DFT results

Task: estimate the r2SCAN result for CaAu8Ga2 (space group C2/m).
Answer: plasma frequency 5.27 eV, rms Fermi velocity 8.76 ×10⁵ m/s, resistivity times mean free path 16.7 ×10⁻¹⁶ Ω m², lowest plasma frequency 4.79 eV, highest plasma frequency 5.69 eV and resistivity times mean free path along best axis 14.7 ×10⁻¹⁶ Ω m²

Q: What does r2SCAN give for RhCuSi (space group No. 129)?
A: The mean interband ε2 from 800 to 2500 nm is 16.

Q: What does r2SCAN give for ScHf3Fe4 (space group R-3m)?
A: The theoretical band gap is 0.00 eV.

Q: What does r2SCAN give for NaScF<sub>4</sub> (space group No. 144)?
A: The electron mass (in the ab plane) is 18 m_e and the electron mass (along c) is 7.2 m_e.

Q: What does r2SCAN give for LiTaO<sub>3</sub> (space group No. 127)?
A: The cohesive energy with spin-orbit coupling is 6.36 eV/atom.

Task: estimate the r2SCAN result for Rh<sub>2</sub>B (space group No. 43).
Answer: states at the Fermi level 0.83 per eV per atom

Task: estimate the r2SCAN+rVV10 shifted to the HSE06 gap result for RbPdUS<sub>3</sub> (space group No. 63).
Answer: refractive index at 589 nm (along a) 2.31, refractive index at 589 nm (along b) 2.48 and refractive index at 589 nm (along c) 3.26

Task: estimate the r2SCAN result for Na<sub>3</sub>Np<sub>2</sub>PuS<sub>6</sub> (space group No. 12).
Answer: energy above hull 0.0 meV/atom, cohesive energy 4.68 eV/atom and density 5.66 g/cm³